Calculated properties

The initial uptake of tricarbonyl(trimethylenemethane)ruthenium after the inhibitor butylphosphonic acid (100 Pa; a layer with a one-molecule gap in each cell wherever it stays) on bare Ru(0001) versus amorphous SiO2 with 4.1 OH per nm² (precursor at 10 Pa) was studied in transition-state theory on optB88-vdW//r2SCAN+rVV10 (no better than guessing on published processes) (remark: r2SCAN+rVV10 missed its lab check on sticking probabilities; first steps on ideal surfaces, not a film's selectivity; one patch of a glass that a learned potential made; the reference surface relaxed to a lower form; the slab has a lower form; this approach missed its lab check on selectivity; uptake on Ru(0001) is rough; uptake on SiO2 may be too high), where its log10 of the uptake rate ratio of Ru(0001) to SiO2 at 150 °C equals -10.8 and its log10 of the uptake rate ratio of Ru(0001) to SiO2 at 250 °C equals -8.6.